N at a subsurface interstitial site of Sc-terminated ScSi(010), c < a < b setting, N coverage 1.7 nm⁻², lowest-energy site at depth 2.15–4.3 Å
functional: rev-vdW-DF2
remark: this method missed its lab check on pure metals; run without spin, though it may be magnetic; reference state: run without spin, though it may be magnetic
ΔE vs. N(ads): -0.21 eV

hafnium(IV) carbide (HfC) (Fm-3m, No. 225), interstitial In (In<sub>i</sub>) diffusion
functional: optB86b-vdW on r2SCAN geometries
remark: not checked against measurements
3D migration barrier: 3.25 eV
solution energy at the highest saddle point, relative to bulk In: 12.97 eV
relative energy of the true interstitial configuration, referenced to the most stable configuration with the atom on a host site: 1.81 eV
E<sub>m</sub> for the direct interstitial mechanism, solute never residing on a host site: 1.44 eV

amorphous In-Zn oxide (In:Zn = 5:1), In atom (bonded to 5 O; 3.76 Å from the defect) at an O vacancy (charge 0; the missing O was bonded to 3 In; nearest metals In at 1.7 Å, In at 1.8 Å, In at 2.1 Å, In at 3.5 Å and In at 3.8 Å)
functional: HSE06 on r2SCAN geometries
remark: such values missed their lab check, which had only other elements; a learned potential made the glass; it may ionize in a larger cell; the sign means little, as η is near 1
¹¹⁵In NMR quadrupolar coupling parameter C_Q: -82 MHz

(001)-oriented polar orthorhombic ZrO<sub>2</sub> (space group Pca2_1) between short-circuited (110)-oriented tungsten electrodes, 8 cation planes thick, bcc W strained to fit the film, abrupt single-domain model, polarization counted from cubic fluorite, with 1 O removed for each outermost cation at its top interface, polarized toward the top interface
functional: r2SCAN+rVV10
remark: not checked against measurements; includes any change in the interface's reconstruction
uncorrected oxygen removal energy at the stoichiometric interface with respect to O<sub>2</sub> at 0 K: 4.82 eV per O removed

β-trisilicon tetranitride, substitutional Rh impurity at the Si site (RhSi), defects of charge +1 at 1 × 10²⁰ cm⁻³, no scattering by free electrons or holes
functional: r2SCAN + T-matrix and Boltzmann transport
remark: this method missed its lab check on dopants that give free carriers; the defect's scattering is probably a little low; this method makes the pure crystal's conductivity far too high
defect contribution to the mean phonon scattering rate at 2 THz: 4.7 ns⁻¹
defect contribution to the mean phonon scattering rate at 3 THz: 150 ns⁻¹
defect contribution to the mean phonon scattering rate at 4 THz: 380 ns⁻¹
defect contribution to the mean phonon scattering rate at 6 THz: 150 ns⁻¹
defect contribution to the mean phonon scattering rate at 8 THz: 160 ns⁻¹
defect contribution to the mean phonon scattering rate at 12 THz: 140 ns⁻¹

polar orthorhombic (Pca21) HfO<sub>2</sub> with Sc on 6.25% of the cation sites and H on 3.12% of the anion sites, unstressed, one Hf<sub>30</sub>Sc<sub>2</sub>O<sub>62</sub>H<sub>2</sub> SQS, +P to −P along the lowest unconstrained path located, 32 f.u. switched
functional: r2SCAN+rVV10
transition-state cell volume normalised by the number of cation sites: 32.76 Å3
computed energy gap (at the transition state): 4.69 eV

ordered Hf<sub>0.5</sub>Zr<sub>0.5</sub>O<sub>2</sub> (Pc, No. 7), complex of a substitutional Sr impurity at the Hf site and a substitutional Ta impurity at the Hf site (SrHf–TaHf), polar orthorhombic phase, Hf and Zr in alternate (001) planes, charge 0, spin 1/2, about C1 symmetry, nucleus: O with 2 Hf at 2.03 to 2.14 Å and 1 Zr at 2.16 Å, 4.56 Å from the atom with the most spin
functional: DD-PBE0 on HSE06 geometries
remark: this charge is never the stable one
isotropic hyperfine interaction with the oxygen-17 nucleus: -2.89 MHz
¹⁷O dipolar hyperfine coupling T (A∥ = a<sub>iso</sub> + 2T): -3.25 MHz
¹⁷O quadrupolar coupling constant C<sub>Q</sub>: 1.50 MHz
net spin within the atom's Voronoi cell: 0.018 electrons

Si(111) slab whose topmost Si atoms each carry one H, reaction Si-H* + Ti(NMe2)4 → Si-Ti(NMe2)3* + HNMe2 (ligand exchange on a hydrogen-ended surface), simulation cell of area 1.15 nm²
functional: r2SCAN+rVV10
ΔZPE of adsorption prior to reaction: 0.00 eV
zero-point vibrational energy (ZPVE) correction to the energy of reaction, from separated reactants to separated products: 0.09 eV

monoclinic hafnium dioxide (P2<sub>1</sub>/c, No. 14), complex of a substitutional W impurity at the Hf site and an O monovacancy (WHf–VO), O site surrounded by 4 Hf atoms averaging 2.20 Å away, m<sub>tot</sub>(q = 0) = 2 μB, m<sub>tot</sub>(q = -1) = 3 μB, q = -1 not in its ground-state configuration
functional: DD-r2SCAN
remark: the host also self-traps holes; such values missed their lab check
E<sub>em</sub> for hole capture at q = -1 (vertical, if radiative): 4.85 eV
vertical photoionisation energy for hole release from charge state 0: 6.51 eV

tantalum substituted for aluminum at the (112)[1-10] symmetrical tilt grain boundary in theta-CuAl<sub>2</sub>, site of lowest segregation energy, one solute atom per 0.83 nm²
functional: r2SCAN
d<sub>min</sub>(Ta-Al) at the Ta solute: 2.72 Å
d<sub>min</sub>(Ta-Cu) at the Ta solute: 2.74 Å
V<sub>Voronoi</sub> of the Ta solute: 15.9 Å3

reaction Ni(CH2CHCH2)(Cp)* → Ni(CH2CHCH)(Cp)* + H* on Ni-terminated δ-Ni2Si(100) (axes b < a < c) precovered with 3.8 Cl per nm², A = 1.05 nm²
functional: harmonic transition-state theory on optB88-vdW//rev-vdW-DF2
remark: the same calculation in rev-vdW-DF2 missed its lab check on clean surfaces' barriers; the layer rearranges into a higher form than its reference, and a lower one may exist; the barrier may be too high, as the path starts above the reactants' lowest state; may be too fast, as any rise to the separated fragments isn't counted
decadic logarithm of the forward rate coefficient in s⁻¹ at 200 °C: 10.1
decadic logarithm of the forward rate coefficient in s⁻¹ at 300 °C: 10.8
decadic logarithm of the forward rate coefficient in s⁻¹ at 400 °C: 11.3

reaction of 1,3-cyclohexadiene (chd*) to cyclo[CH<sub>2</sub>CHCHCHCHCH]* + H* on PF<sub>3</sub>-covered Ir(111) with 2.9 PF<sub>3</sub> per nm², 1.03 nm² cell, chd: 1,3-cyclohexadiene
functional: harmonic transition-state theory on RPBE//rev-vdW-DF2
remark: any barrier to entering the layer is left out; may be too fast, as any rise to the separated fragments isn't counted
log₁₀ of the reaction probability per gas-surface collision at 300 °C, without blocking by the layer: -10.6

indium gallium zinc oxide (InGaZnO<sub>4</sub>) (P2/m, No. 10), substitutional S impurity at the O site (SO), Ga and Zn arranged in rows, Cs-symmetric defect in the 0 charge state
functional: RPBE at r2SCAN's lattice
remark: the structure may be metastable in r2SCAN
length of the defect's S-Ga bond: 2.221 Å

interstitial H near the interface of Si<sub>3</sub>N<sub>4</sub> with Al<sub>0.25</sub>Ga<sub>0.75</sub>N of either polarity, 2.0 Å into the amorphous Si3N4 from interface 2, the N face, (000-1), of Al0.25Ga0.75N against Si3N4, bonded to 1 N at charge +1, bonded to 1 N at charge -1
functional: HISS
remark: one site in one model; includes a wider rearrangement of the stack; the defect moves or rebonds away from this site; the H stays a proton, with its electrons on the stack's own atoms; not converged with the cell's size; the same calculation in HSE06 missed its lab check
effective correlation energy U_eff at charge state 0: -2.57 eV

4H-SiC (P63mc), Mg on Si's site next to P on Si's site, 4H polytype, charge 0, spin 1/2, on the quasi-cubic site of Si and the quasi-cubic site of Si, about C1 symmetry, nucleus: Si with 4 C at 1.87 to 1.89 Å, 1.87 Å from the atom with the most spin
functional: PBEsol on HSE06 geometries
net spin within the atom's Voronoi cell: 0.010 electrons

short-circuited ZrN(110)/Hf<sub>0.5</sub>Zr<sub>0.5</sub>O<sub>2</sub>(001)/ZrN(110) capacitor with a ferroelectric Pca2_1 film, 8 cation planes thick, ordered alloy, rock-salt ZrN strained to fit the film, abrupt single-domain model, polarization counted from cubic fluorite, at the interface that the polarization points away from
functional: r2SCAN+rVV10
remark: not checked against measurements; the electrode is strained by up to 6.4%; an electrode reconstructed; the film reconstructed here
area-normalised count of contacts from film hafnium to electrode zirconium: 8.8 per nm²
smallest interatomic separation between film-side Hf and electrode-side Zr: 3.19 Å
average length of interfacial contacts between Hf atoms of the film and Zr atoms of the electrode: 3.71 Å

pristine (110) facet of Ta, ordered monolayer of the alcohol C12H26O (R-OH → RO* + ½ H2, R = dodecyl), molecular coverage 5.21 nm⁻², 2 per periodic cell
functional: rev-vdW-DF2
remark: not checked against measurements
grafting energy per molecule from the vapour onto the ungrafted surface (favourable when negative): -3.03 eV
energy change per unit area on reaction of the gas with the uncoated surface (negative if energy is released): -15.8 eV/nm²
work function Φ of the uncoated substrate: 5.02 eV

missing As atom near the Al<sub>2</sub>O<sub>3</sub>/In<sub>0.5</sub>Ga<sub>0.5</sub>As(001) interface, As-terminated on the In<sub>0.5</sub>Ga<sub>0.5</sub>As side, 6.8 Å deep in In<sub>0.5</sub>Ga<sub>0.5</sub>As, measured from interface 1 (upper As-terminated (001) face of In<sub>0.5</sub>Ga<sub>0.5</sub>As against Al<sub>2</sub>O<sub>3</sub>), 2 Ga + 2 In neighbours
functional: r2SCAN
remark: one site in one model; includes a wider rearrangement of the stack; the same calculation in HSE06 missed its lab check
effective correlation energy U_eff at charge state -1: 0.34 eV

Pca2_1 Hf<sub>0.5</sub>Zr<sub>0.5</sub>O<sub>2</sub>:(Al,Gd) with 3.12% Al and 3.12% Gd on the cation sublattice and 1.56% charge-compensating V_O on the O sublattice, fully relaxed, one Hf<sub>15</sub>Zr<sub>15</sub>AlGdO<sub>63</sub> SQS, uniform shift-across (SA) switching path through Pbcm, O passing through the cation planes
functional: PBEsol
remark: not checked against measurements
energy barrier to polarisation reversal, ΔE<sub>b</sub>: 133.7 meV per formula unit
energy of the switched state relative to the initial state, with the dopant sites unchanged: -0.2 meV per formula unit
P<sub>sp</sub> (half the switching charge along c): 69.7 μC/cm²

α-cristobalite SiO2(101) with 4.9 single silanols per nm², band of the rock of CH3 bonded to two Al (the lower in wavenumber of 2 such; one mode per cell) at the reacting site after the step O-SiMe3* + Al2Me6 → O-Al2Me5* + SiMe4 (earlier: SiMe3(NMe2) binds at O-H and loses NMe2 as HNMe2), 1.6 nm² cell
functional: r2SCAN+rVV10
remark: the product may have lower forms
assigned motion's contribution to the vibrational band: 73 %

bare AlN(10-10), reaction NH2N(CH3)2(g) → NH2* + N(CH3)2* (dissociative adsorption; NH2 goes to the N atom and N(CH3)2 to the Al atom) at two top atoms that face each other across a trough (bare Al and bare N), simulation cell of area 1.23 nm²
functional: transition-state theory on HSE06-D3(BJ)//r2SCAN+rVV10
remark: r2SCAN+rVV10 missed its lab check on barriers
log10 of the reaction rate per free site (s⁻¹) from the gas phase at 1 Torr and 1100 °C: 1.1
log10 of the reaction rate per free site (s⁻¹) from the gas phase at 1 Torr and 1350 °C: 1.3
log10 of the reaction rate per free site (s⁻¹) from the gas phase at 1 Torr and 1600 °C: 1.5
log10 surface reaction rate constant (s⁻¹, from the adsorbed state, 1100 °C): 4.4
log10 surface reaction rate constant (s⁻¹, from the adsorbed state, 1350 °C): 6.1
log10 surface reaction rate constant (s⁻¹, from the adsorbed state, 1600 °C): 7.3

reaction CoCp(CO)2* → Co(CO)2* + (Cp)* on Si-terminated CoSi2(111) precovered with 6.1 I per nm², A = 1.49 nm²
functional: harmonic transition-state theory on optB88-vdW//rev-vdW-DF2
remark: the same calculation in rev-vdW-DF2 missed its lab check on clean surfaces' barriers; the layer rearranges into a higher form than its reference, and a lower one may exist; the search may have missed a lower arrangement of the layer; a lower path may have been missed; only an estimate, as no saddle converged; may be too fast, as any rise to the separated fragments isn't counted; DFT didn't follow the whole path
decadic logarithm of the forward rate coefficient in s⁻¹ at 200 °C: -12.9
decadic logarithm of the forward rate coefficient in s⁻¹ at 300 °C: -8.7
decadic logarithm of the forward rate coefficient in s⁻¹ at 400 °C: -5.6
log₁₀ of the reaction probability per gas-surface collision at 300 °C, without blocking by the layer: -20.1

chlorine interstitial defect in amorphous In-Ga-Zn oxide of metal composition In:Ga:Zn = 4:1:1, mean over sites, Fermi level at the conduction band minimum, against ½Cl<sub>2</sub>
functional: HSE06 (relaxed in HSE06)
remark: a learned potential made the glass; not checked against measurements
formation energy at charge -1: -0.61 eV

gas-phase reaction Pt(CH<sub>3</sub>)<sub>2</sub>(cod) + TiCl<sub>4</sub> → Pt(CH<sub>3</sub>)Cl(cod) + Ti(CH<sub>3</sub>)Cl<sub>3</sub>, cod: 1,5-cyclooctadiene
functional: ωB97X-D3(BJ)
ΔS‡(298 K, 1 bar) relative to separated reactants on the singlet surface: -200.1 J/(mol K)
zero-point energy correction to the activation enthalpy from separated reactants (singlet pathway): 5.8 kJ mol⁻¹

HfO<sub>2</sub>, tetragonal, S.G. P42/nmc, cation sites 6.25% La and 6.25% Nb, Hf<sub>28</sub>La<sub>2</sub>Nb<sub>2</sub>O<sub>64</sub> SQS supercell, one configuration, matched to the polar phase's (001) plane at 0% biaxial strain, own lowest-energy orientation
functional: HSE06 on r2SCAN+rVV10 geometries
remark: not checked against measurements; the tetragonal cell is distorted, and is tetragonal only on average
highest occupied energy level vs. that of the ferroelectric Pca2_1 film, aligned on the anions: -0.04 eV
E<sub>CBM</sub> − E<sub>CBM</sub>(polar Pca21 film), aligned at the anions: 0.11 eV

gallium zinc oxide (amorphous, 1 Ga per 1 Zn), O atom (bonded to 1 Ga and 3 Zn; 3.61 Å from the defect) at an O vacancy (charge +2; the missing O was bonded to 3 Ga; nearest metals Ga at 1.8 Å, Ga at 2.2 Å, Ga at 2.5 Å, Zn at 2.9 Å and Zn at 3.8 Å)
functional: LAK on r2SCAN geometries
remark: such values missed their lab check; a learned potential made the glass; includes a lasting rearrangement of the glass
¹⁷O C_Q: -1.13 MHz

beta-gallia (C2/m, No. 12), complex of a substitutional Be impurity at the Ga site and a substitutional In impurity at the Ga site (BeGa–InGa), charge 0, spin 1/2, on the Ga site with 4 O at a mean 1.84 Å and the Ga site with 6 O at a mean 2.00 Å, about C1 symmetry, nucleus: O with 1 Be at 1.84 Å, 1 Ga at 2.10 Å and 1 In at 2.22 Å, with the most spin
functional: HSE06
principal component of A(¹⁷O) with the smallest absolute value: 79.5 MHz
oxygen-17 hyperfine interaction tensor eigenvalue with the middle absolute value: 80.2 MHz
largest-magnitude principal value of the ¹⁷O hyperfine tensor: -311 MHz
core correction A<sub>1c</sub> to the ¹⁷O Fermi-contact hyperfine coupling: 112 MHz

non-crystalline In–Ga–Zn oxide with [In]:[Ga]:[Zn] = 2:1:2, In atom (bonded to 5 O; 3.33 Å from the defect) at an O vacancy (charge +2; the missing O was bonded to 2 In, 1 Ga and 1 Zn; nearest metals Zn at 2.0 Å, Ga at 2.5 Å, In at 2.6 Å, In at 2.7 Å and Ga at 2.8 Å)
functional: LAK on r2SCAN geometries
remark: such values missed their lab check, which had only other elements; a learned potential made the glass
¹¹⁵In NMR quadrupolar coupling parameter C_Q: 132 MHz

B<sub>2</sub>H<sub>6</sub>* on rutile TiO<sub>2</sub>(110) fluorinated with 5.2 on-top and 5.2 bridging F per nm², coverage 0.87 per nm², reacted: split into B2H5F (with F from the surface, unbound) and HF (with F from the surface, unbound), 1 B-H bond opened
functional: r2SCAN+rVV10
remark: not checked against measurements; electrons probably enter the slab's conduction band, so it's sensitive to the cell and method; depends on the slab's thickness; the surface is metastable, as it has a lower form; other products may be lower
reactive adsorption energy relative to the gas-phase molecule (negative = exothermic): -1.05 eV

N vacancy with added Cl near the SiO<sub>2</sub>/GaN(1-100) interface, at a depth of 0.5 Å in the GaN from interface 1
functional: HSE06
remark: one site in one model; the defect moves or rebonds away from this site; includes a wider rearrangement of the stack; not checked against measurements
defect passivation energy with a reservoir of Cl<sub>2</sub> molecules and a mid-gap Fermi level in GaN (negative for an exothermic reaction): -1.51 eV
reaction energy of passivation by HCl with 1/2 H<sub>2</sub> released (negative if exothermic), E<sub>F</sub> at mid-gap of GaN: -0.53 eV

SiH<sub>2</sub>I<sub>2</sub>(ads) → SiHI<sub>2</sub>(ads) + H(ads) on Mo<sub>3</sub>Si(110) (Si termination, Br precoverage 7.4 nm⁻²), A = 1.35 nm²
functional: harmonic transition-state theory on rev-vdW-DF2
remark: this method missed its lab check on clean surfaces' barriers; the layer rearranges into a higher form than its reference, and a lower one may exist; any barrier to entering the layer is left out; only an estimate, as no saddle converged
log₁₀ of the reaction probability per gas-surface collision at 300 °C, without blocking by the layer: -8.5

(111) face of Ge with one Ge–H bond per top-layer atom, ordered monolayer of the alkyne C20H38 (Ge-H* + R-C≡CH → Ge-CH=CHR*, R = octadecyl), molecular coverage 3.61 nm⁻², 1 per periodic cell
functional: rev-vdW-DF2
remark: this kind of calculation missed its lab check
molecular layer thickness, taken as the vertical distance from the uncoated surface's top atom to the layer's top atom, H not counted: 17.1 Å